Simulation summary

## 3-atom Fe cluster on bare W-terminated WC(0001), putative global minimum, unreacted with the surface
RPBE results
remark: the same calculation in r2SCAN+rVV10 missed its lab check
energy released per atom when isolated adatoms aggregate into the cluster (positive if exothermic): 0.16 eV
reaction energy for cluster(N) → cluster(N−1) + isolated adatom, all adsorbed: 0.30 eV
formation energy per metal atom (reference: bulk metal): 0.40 eV
per-atom atomisation energy of the adsorbed cluster into gas-phase atoms, leaving the clean slab: 3.87 eV

## a 2-atom Ir cluster on Si(111), with one H on each top Si atom, lowest form found, including any reaction with the surface
HSE06+D3(BJ)//r2SCAN+rVV10 results
remark: the same calculation in r2SCAN+rVV10 missed its lab check; an atom lies within the surface; it reacts with the surface, and a lower structure may well be missing
energy released per atom when isolated adatoms aggregate into the cluster (positive if exothermic): 0.63 eV

## Fe_2 cluster on Ru(0001) fully covered with H occupying the fcc hollow sites, best structure found, including reacted configurations
RPBE results
remark: the same calculation in r2SCAN+rVV10 missed its lab check; it reacts with the surface, and a lower structure may well be missing
energy released per atom when isolated adatoms aggregate into the cluster (positive if exothermic): 0.65 eV
formation energy per metal atom (reference: bulk metal): 0.96 eV
per-atom atomisation energy of the adsorbed cluster into gas-phase atoms, leaving the clean slab: 3.31 eV

## a 4-atom Sn cluster on monolayer h-BN, lowest form found, unreacted with the surface
rev-vdW-DF2 results
remark: the same calculation in r2SCAN+rVV10 missed its lab check
energy released per atom when isolated adatoms aggregate into the cluster (positive if exothermic): 1.95 eV
reaction energy for cluster(N) → cluster(N−1) + isolated adatom, all adsorbed: 3.25 eV
energy cost of dividing into two surface-bound clusters with 2 and 2 atoms: 3.87 eV

## Sn ad-cluster of 2 atoms on Rh(111), putative global minimum, unreacted with the surface
GGA-PBEsol results
remark: the same calculation in r2SCAN+rVV10 missed its lab check
energy released per atom when isolated adatoms aggregate into the cluster (positive if exothermic): 0.06 eV
reaction energy for cluster(N) → cluster(N−1) + isolated adatom, all adsorbed: 0.12 eV

## Fe_2 cluster on H-terminated 4H-SiC(0001) (one H per top-layer Si atom), best structure found, including reacted configurations
HSE06+D3(BJ)//r2SCAN+rVV10 results
remark: the same calculation in r2SCAN+rVV10 missed its lab check; it reacts with the surface, and a lower structure may well be missing
energy released per atom when isolated adatoms aggregate into the cluster (positive if exothermic): 0.47 eV
per-atom atomisation energy of the adsorbed cluster into gas-phase atoms, leaving the clean slab: 1.43 eV

## Mg_6 on β-Mo2N-structured tetragonal W2N(001), bare surface, putative global minimum, unreacted with the surface
RPBE results
remark: the same calculation in r2SCAN+rVV10 missed its lab check; a larger cell may hold a lower, longer shape; the surface is metastable, as it has a lower form
energy released per atom when isolated adatoms aggregate into the cluster (positive if exothermic): 0.30 eV
reaction energy for cluster(N) → cluster(N−1) + isolated adatom, all adsorbed: 0.29 eV
formation energy per metal atom (reference: bulk metal): -0.40 eV
per-atom atomisation energy of the adsorbed cluster into gas-phase atoms, leaving the clean slab: 1.74 eV
energy cost of dividing into two surface-bound clusters with 4 and 2 atoms: 0.34 eV
energy cost of dividing into two surface-bound clusters with 3 and 3 atoms: 0.53 eV

## Re_5 cluster on α-cristobalite SiO2(101) (2.4 OSiMe3/nm², 2.4 OH/nm²), putative global minimum, unreacted with the surface
r2SCAN+rVV10 results
remark: this method missed its lab check; an atom lies within the surface; may include a change of the surface itself; rests on an intact structure that is metastable against reacting with the surface
energy released per atom when isolated adatoms aggregate into the cluster (positive if exothermic): 3.45 eV
reaction energy for cluster(N) → cluster(N−1) + isolated adatom, all adsorbed: 4.60 eV

## 6-atom manganese nucleus on the clean RuAl(110) surface, putative global minimum, unreacted with the surface
GGA-PBEsol results
remark: the same calculation in r2SCAN+rVV10 missed its lab check
energy released per atom when isolated adatoms aggregate into the cluster (positive if exothermic): 0.20 eV
reaction energy for cluster(N) → cluster(N−1) + isolated adatom, all adsorbed: 0.18 eV
per-atom atomisation energy of the adsorbed cluster into gas-phase atoms, leaving the clean slab: 4.09 eV
energy cost of dividing into two surface-bound clusters with 3 and 3 atoms: 0.72 eV

## W_5/m-ZrO2(-111) (clean surface), putative global minimum, unreacted with the surface
r2SCAN+rVV10 results
remark: this method missed its lab check; rests on an intact structure that is metastable against reacting with the surface
energy released per atom when isolated adatoms aggregate into the cluster (positive if exothermic): 2.89 eV
reaction energy for cluster(N) → cluster(N−1) + isolated adatom, all adsorbed: 3.68 eV
formation energy per metal atom (reference: bulk metal): 3.02 eV
per-atom atomisation energy of the adsorbed cluster into gas-phase atoms, leaving the clean slab: 5.33 eV
energy cost of dividing into two surface-bound clusters with 3 and 2 atoms: 4.86 eV

## a 3-atom Ta cluster on monolayer WS2, lowest form found, unreacted with the surface
GGA-PBEsol results
remark: the same calculation in r2SCAN+rVV10 missed its lab check; the intact adatom is only metastable; rests on an intact structure that is metastable against reacting with the surface
energy released per atom when isolated adatoms aggregate into the cluster (positive if exothermic): 2.67 eV

## Ta_2/F-TiN(111) (full F layer on the next N sites), best structure found, including reacted configurations
GGA-PBEsol results
remark: the same calculation in r2SCAN+rVV10 missed its lab check; it reacts with the surface, and a lower structure may well be missing; an idealized termination
energy released per atom when isolated adatoms aggregate into the cluster (positive if exothermic): 1.19 eV
formation energy per metal atom (reference: bulk metal): 3.06 eV
per-atom atomisation energy of the adsorbed cluster into gas-phase atoms, leaving the clean slab: 5.87 eV

## a 4-atom Nb cluster on bare cubic TaN(100), distorted, lowest form found, unreacted with the surface
r2SCAN+rVV10 results
remark: this method missed its lab check; rests on an intact structure that is metastable against reacting with the surface; the slab's magnetism may be an artefact; a soft, vacancy-free slab, unlike the real crystal
energy released per atom when isolated adatoms aggregate into the cluster (positive if exothermic): 1.52 eV
reaction energy for cluster(N) → cluster(N−1) + isolated adatom, all adsorbed: 2.79 eV
formation energy per metal atom (reference: bulk metal): 1.12 eV
per-atom atomisation energy of the adsorbed cluster into gas-phase atoms, leaving the clean slab: 5.64 eV
energy cost of dividing into two surface-bound clusters with 2 and 2 atoms: 2.56 eV

## supported Bi_2 cluster on hydroxylated α-Al2O3(0001) at a bridging-OH density of 15.3 nm⁻², putative global minimum, unreacted with the surface
GGA-PBEsol results
remark: the same calculation in r2SCAN+rVV10 missed its lab check; the flat form isn't level
energy released per atom when isolated adatoms aggregate into the cluster (positive if exothermic): 1.29 eV
reaction energy for cluster(N) → cluster(N−1) + isolated adatom, all adsorbed: 2.58 eV
per-atom atomisation energy of the adsorbed cluster into gas-phase atoms, leaving the clean slab: 1.74 eV

## a 2-atom Mo cluster on hydroxylated monoclinic HfO2(-111), with 2.3 terminal OH and 2.3 bridging OH per nm², lowest form found, unreacted with the surface
HSE06+D3(BJ)//r2SCAN+rVV10 results
remark: the same calculation in r2SCAN+rVV10 missed its lab check; the intact adatom is only metastable
energy released per atom when isolated adatoms aggregate into the cluster (positive if exothermic): 1.10 eV
reaction energy for cluster(N) → cluster(N−1) + isolated adatom, all adsorbed: 2.20 eV

## Co_6/m-WO3(001) (clean surface), putative global minimum, unreacted with the surface
GGA-PBEsol results
remark: the same calculation in r2SCAN+rVV10 missed its lab check; may include a change of the surface itself; an atom lies within the surface; includes the cost of raising sunken adatoms to the surface
energy released per atom when isolated adatoms aggregate into the cluster (positive if exothermic): -0.08 eV
reaction energy for cluster(N) → cluster(N−1) + isolated adatom, all adsorbed: -0.27 eV

## a 4-atom Mg cluster on Ta(110), lowest form found, unreacted with the surface
GGA-PBEsol results
remark: the same calculation in r2SCAN+rVV10 missed its lab check; a larger cell may hold a lower, longer shape
energy released per atom when isolated adatoms aggregate into the cluster (positive if exothermic): 0.00 eV
reaction energy for cluster(N) → cluster(N−1) + isolated adatom, all adsorbed: 0.05 eV
formation energy per metal atom (reference: bulk metal): -0.43 eV
per-atom atomisation energy of the adsorbed cluster into gas-phase atoms, leaving the clean slab: 2.15 eV
energy cost of dividing into two surface-bound clusters with 2 and 2 atoms: 0.03 eV